Calculated properties

1. Mg3MnTe4 [P-4m2]: r²SCAN+rVV10 average Bader volume of Mg 7.6 Å³, average Bader volume of Mn 17.4 Å³, average Bader volume of Te 55.5 Å³
2. Ho3GaO6 [Cmc21, No. 36]: r2SCAN average Bader volume of Ho 12.9 Å³, average Bader volume of Ga 9.2 Å³, average Bader volume of O 13.6 Å³
3. LiGdCu2P2 [P-3m1, No. 164]: r2SCAN average Bader volume of Li 3.1 Å³, average Bader volume of Gd 16.6 Å³, average Bader volume of Cu 13.6 Å³, average Bader volume of P 21.9 Å³
4. Ca3Cu2Ag4 [C2/m, No. 12]: r2SCAN average Bader volume of Ca 14.5 Å³, average Bader volume of Cu 22.1 Å³, average Bader volume of Ag 26.8 Å³
5. Ba2PtZn [R3m, No. 160]: r²SCAN+rVV10 average Bader volume of Ba 46.2 Å³, average Bader volume of Pt 33.6 Å³, average Bader volume of Zn 20.7 Å³
6. Pb2Mn2O5 [Pnma, No. 62]: r²SCAN+U average Bader volume of Pb 20.8 Å³, average Bader volume of Mn 8.3 Å³, average Bader volume of O 12.5 Å³
7. Ba5O4 [I4/m, No. 87]: r²SCAN+rVV10 average Bader volume of Ba 29.2 Å³, average Bader volume of O 17.2 Å³
8. VRhPt2 [Amm2]: r2SCAN average Bader volume of V 9.0 Å³, average Bader volume of Rh 14.7 Å³, average Bader volume of Pt 16.7 Å³
9. Na3Ag5F8 [R-3m, No. 166]: r2SCAN average Bader volume of Na 7.8 Å³, average Bader volume of Ag 18.0 Å³, average Bader volume of F 13.5 Å³
10. Sr2Pd3Bi4 [I4/mmm]: r²SCAN+rVV10 average Bader volume of Sr 19.9 Å³, average Bader volume of Pd 23.2 Å³, average Bader volume of Bi 32.0 Å³
11. Sr6IrIn2 [P21/c, No. 14]: r2SCAN average Bader volume of Sr 28.5 Å³, average Bader volume of Ir 45.9 Å³, average Bader volume of In 75.6 Å³
12. SrIrF6 [R-3, No. 148]: r2SCAN average Bader volume of Sr 17.9 Å³, average Bader volume of Ir 12.2 Å³, average Bader volume of F 16.1 Å³
13. PbCl2-type thorium disulfide [Pnma, No. 62]: r2SCAN average Bader volume of Th 20.0 Å³, average Bader volume of S 24.0 Å³
14. YRh2B2 [Fddd, No. 70]: r2SCAN average Bader volume of Y 15.2 Å³, average Bader volume of Rh 18.2 Å³, average Bader volume of B 9.8 Å³
15. La2Si2O7 [C2/m]: r2SCAN average Bader volume of La 19.7 Å³, average Bader volume of Si 2.8 Å³, average Bader volume of O 16.7 Å³
16. LiLaSbH [P4/nmm]: r2SCAN average Bader volume of Li 3.8 Å³, average Bader volume of La 22.6 Å³, average Bader volume of Sb 45.8 Å³, average Bader volume of H 8.4 Å³
17. FeTiF6 [Immm]: r²SCAN+U average Bader volume of Fe 9.5 Å³, average Bader volume of Ti 6.5 Å³, average Bader volume of F 15.6 Å³
18. CdZnGa4S8 [P-4, No. 81]: r2SCAN average Bader volume of Cd 19.6 Å³, average Bader volume of Zn 13.6 Å³, average Bader volume of Ga 12.5 Å³, average Bader volume of S 27.9 Å³
19. Cs4MgCl6 [R-3c, No. 167]: r²SCAN+rVV10 average Bader volume of Cs 37.7 Å³, average Bader volume of Mg 5.7 Å³, average Bader volume of Cl 34.0 Å³
20. HfTi3In3 [P63/m, No. 176]: r2SCAN average Bader volume of Hf 19.0 Å³, average Bader volume of Ti 15.2 Å³, average Bader volume of In 24.7 Å³
21. C14H28CoNa2O20 [P-1, No. 2]: r²SCAN+U+rVV10 average Bader volume of Na 8.5 Å³, average Bader volume of Co 9.3 Å³, average Bader volume of H 2.5 Å³, average Bader volume of C 8.5 Å³, average Bader volume of O 17.0 Å³
22. SrMg9Zn3 [C2/m, No. 12]: r2SCAN average Bader volume of Sr 21.8 Å³, average Bader volume of Mg 13.1 Å³, average Bader volume of Zn 46.0 Å³
23. NiPt4Al [Cmmm, No. 65]: r2SCAN average Bader volume of Ni 10.1 Å³, average Bader volume of Pt 17.6 Å³, average Bader volume of Al 4.5 Å³
24. BaFe2Ga3 [Cmcm, No. 63]: r2SCAN average Bader volume of Ba 26.3 Å³, average Bader volume of Fe 14.9 Å³, average Bader volume of Ga 19.4 Å³